HSE06 run on TeZn finished: direction-independent on-site spring constant k of tellurium = 7.5 eV/Å²
HSE06 run on Ge, substitutional Te atom, electrically neutral (remark: from a small supercell, whose images affect the defect strongly; the force constants are rough) finished: direction-independent on-site spring constant k of tellurium = 7.6 eV/Å²